DFT results

Calculations on Y3Sc3InN7 (R3m) ((0001)-plane biaxial strain: +1.5%) with DFT (PBEsol) yield a strain energy of 7.041 meV/atom and an avg. in-plane stress (+ = tension) of 5.912 GPa.